First-principles data

Hg2MgZn3S6 (Cm, No. 8) (+4.5% shear deformation between [001] and [010]) was studied in HSE06, where its mean nearest-neighbour distance equals 2.397 Å, its shortest bond length from S to its first coordination sphere equals 2.346 Å and its maximum first-shell S–neighbour separation r_max equals 2.542 Å.
CsLiTeBr4Cl2 (C2, No. 5) was studied in r2SCAN, where its crystallographic density Dx equals 3.270 g/cm3, its mean nearest-neighbour distance equals 2.722 Å, its lattice parameter a equals 6.839 Å, its lattice constant b equals 12.08 Å, its unit-cell parameter c equals 8.098 Å and its β (conventional cell) equals 92.54 degrees.
Within MACE-MPA-0+D3(BJ) (machine-learned potential), Mg2Ge2PBi2As (C2, No. 5) (remark: doubtful: it relaxed to a cell whose proportions differ from the given one's by over 8%) is found to have a bulk elastic modulus of 43 GPa.
Within vdW-DF3-opt1, HfSnS2Te2 (P-3m1, No. 164) is found to have a mean atomic volume of 25.7 A^3/atom.
gadolinium scandate (GdScO3) (Pnma, No. 62) (-3% uniaxial deformation along [001], cell otherwise fixed) was studied in PBEsol, where its mean nearest-neighbour distance equals 2.093 Å, its shortest bond length from Gd to its first coordination sphere equals 2.219 Å and its maximum first-shell Gd–neighbour separation r_max equals 2.819 Å.
K3TaSeTe3 (R3m, No. 160) was studied in MACE-MPA-0 (machine-learned potential), where its bulk elastic modulus equals 14 GPa.
Within PBE0-1/3, CsYCdI6 (P312) is found to have a bulk elastic modulus of 10 GPa.
InGa2 (Fd-3m, No. 227) (at the lattice parameters of MgGa2) was studied in r2SCAN+D3(BJ), where its D(E) averaged from about 0.2 eV below to about 0.2 eV above EF equals 0.364 states/eV per atom.
Within r2SCAN, Mg2ZnS2Te (Cmc21, No. 36) is found to have a ΔHf of -1.24 eV atom⁻¹.
CsCaScF6 (P-6) was studied in PBEsol (remark: without LO-TO splitting), where its highest-frequency Γ mode without LO–TO splitting equals 437 cm⁻¹.
Li2InBS4 (I-4, No. 82) was studied in PET-OMat-S (machine-learned potential), where its ΔHf equals -0.86 eV atom⁻¹.
HgGa4P4Te (R3m) was studied in PBEsol, where its mean atomic volume equals 22.4 A^3/atom.